DFT results

monoclinic Cd2Te3Zn (No. 9) by r2SCAN+rVV10 and r2SCAN -> elastic constant C11 72.2 GPa, elastic constant C12 35.0 GPa, elastic constant C13 29.9 GPa, elastic constant C22 72.8 GPa, elastic constant C23 30.3 GPa, elastic constant C33 76.0 GPa
monoclinic Cl4Ta (No. 12), n-type carriers by HSE06+SOC -> thermoelectric power at 600 K and a carrier density of 1e+18 cm⁻³ -706 μV K⁻¹, thermoelectric power at 600 K and a carrier density of 1e+19 cm⁻³ -508 μV K⁻¹, thermoelectric power at 600 K and a carrier density of 1e+20 cm⁻³ -310 μV K⁻¹, thermoelectric power at 600 K and a carrier density of 1e+21 cm⁻³ -122 μV K⁻¹